* substitutional Zn on the Ta site in amorphous Ru50Ta50, averaged over sites: r2SCAN (remark: not checked against measurements; a learned potential made the glass; only 2 sites gave a value; sites were chosen for an easy hop of the host's atom) vacancy binding energy, Eb, with a neighbouring Ta vacancy (positive if attractive) 0.03 eV, Em into a neighbouring V_Ta 0.24 eV
* Ag on Ta's site in amorphous TaB2, mean over sites: PBEsol on r2SCAN geometries (remark: not checked against measurements; a learned potential made the glass; only 2 sites gave a value; sites were chosen for an easy hop of the host's atom) vacancy binding energy, Eb, with a neighbouring Ta vacancy (positive if attractive) 0.24 eV
* substitutional Hf on the Ta site in amorphous Ta50C25N25, averaged over sites: RPBE on r2SCAN geometries (remark: not checked against measurements; a learned potential made the glass; sites were chosen for an easy hop of the host's atom) vacancy binding energy, Eb, with a neighbouring Ta vacancy (positive if attractive) 0.21 eV, Em into a neighbouring V_Ta 0.68 eV, ΔEa vs Ta self-diffusion, vacancy hop (barrier difference − binding) -0.78 eV
* substitutional Cu on the Ta site in amorphous Ru37Ta37N26, averaged over sites: r2SCAN (remark: not checked against measurements; a learned potential made the glass; only 1 site gave a value; sites were chosen for an easy hop of the host's atom) vacancy binding energy, Eb, with a neighbouring Ta vacancy (positive if attractive) -0.56 eV, ΔEa vs Ta self-diffusion, vacancy hop (barrier difference − binding) -0.39 eV
* substitutional V on the Ta site in amorphous Ta50N32O18, averaged over sites: RPBE on r2SCAN geometries (remark: not checked against measurements; a learned potential made the glass; sites were chosen for an easy hop of the host's atom) vacancy binding energy, Eb, with a neighbouring Ta vacancy (positive if attractive) -0.26 eV, ΔEa vs Ta self-diffusion, vacancy hop (barrier difference − binding) -0.01 eV
* Bi on Ta's site in amorphous Ni50Ta50, mean over sites: PBEsol on r2SCAN geometries (remark: not checked against measurements; a learned potential made the glass; only 2 sites gave a value; sites were chosen for an easy hop of the host's atom) vacancy binding energy, Eb, with a neighbouring Ta vacancy (positive if attractive) 1.01 eV
* Sb on Ta's site in amorphous Cu50Ta50, mean over sites: r2SCAN (remark: not checked against measurements; a learned potential made the glass; only 2 sites gave a value; sites were chosen for an easy hop of the host's atom) vacancy binding energy, Eb, with a neighbouring Ta vacancy (positive if attractive) 0.32 eV, Em into a neighbouring V_Ta 0.37 eV
* substitutional Sb on the Ta site in amorphous Ta4N5, averaged over sites: RPBE on r2SCAN geometries (remark: not checked against measurements; a learned potential made the glass; some hops differ from the host atom's; some hops don't start from their lowest state; sites were chosen for an easy hop of the host's atom) vacancy binding energy, Eb, with a neighbouring Ta vacancy (positive if attractive) 0.05 eV